First-principles data

Formula; Case; Method; Remark; Transition level above valence band of 4H-SiC (+2/+1) [eV]
interstitial O near the interface of SiO2 on the polar faces of 4H-SiC (model 3); 5.6 Å into the 4H-SiC from interface 1, the Si face, (0001), of 4H-SiC against SiO2, bonded to 1 C + 2 Si at charge +2, bonded to 4 Si at charge -2; DFT (r2SCAN); "one site in one model; one charge is only metastable; its depth differs with its charge; the same calculation in HSE06 missed its lab check"; -0.49